At the harmonic transition-state theory on rev-vdW-DF2 level, the reaction CH2N* → CH2* + N* on Al/Cu-terminated θ-CuAl2(101) (remark: this method missed its lab check on barriers; the surface itself rearranges; a lower minimum than the products' lies just after the saddle) shows a log10 of the backward rate constant in s⁻¹ (300 °C, per site at unit coverages) of -1.7.